First-principles data

4H-SiC channel with an amorphous La0.8Si0.2O0.97N0.42 dielectric / r²SCAN (remark: a learned potential made the glass) / insulator density 5.677 g/cc / electronic contribution to the insulator's dielectric constant 4.624
Ge/AlP0.625Sb0.375 on Ge(110) / HSE06 + spin-orbit coupling / valence band offset (Ge relative to AlP0.625Sb0.375) 0.770 eV / calculated band gap Eg of Ge 0.716 eV / calculated band gap Eg of AlP0.625Sb0.375 1.252 eV
film of NdCd (110) on Na2PtO2 (001) / r²SCAN+rVV10 / minimum distance across the interface d_min 2.42 Å / interface dipole barrier 2.58 eV
TaSi2 (0001)/Te2O5 (10-1) contact / r²SCAN+rVV10 with HSE06 band edges (remark: this method failed a lab check: a barrier's change between two metals on one substrate) / Schottky barrier height for electrons 0.06 eV / Schottky barrier height for holes 3.27 eV